Hg₄PbSe₅ (space group No. 44) by DFT (LDA) → calculated smallest direct gap 0.656 eV
CsKMgSe₂ (space group No. 115) by GW (G₀W₀@PBE) → calculated smallest direct gap 3.013 eV
InNa₅S₂Se₂ (space group No. 4), +1% [001] uniaxial strain by DFT (PBEsol) → calculated smallest direct gap 1.678 eV
S₆SiZn₄ (space group No. 9), cell parameters taken from Cd₄SiS₆ by PW91 → calculated smallest direct gap 1.614 eV